Computed values

When the band of the antisymmetric deformation of CH3 bonded to Al (4 modes per cell) at the reacting site after the step O-SiMe3* + AlMe3 → O-AlMe2* + SiMe4 (earlier: SiMe3(NMe2) binds at O-H and loses NMe2 as HNMe2) on α-cristobalite SiO2(101) with a single-silanol density of 4.9 nm⁻² (cell area 1.6 nm²) is calculated with DFT-PBEsol (remark: not checked against measurements; the product may have lower forms; rough, from few k-points), the sum of the two in-plane components of the infrared intensity per cell is 11 km/mol.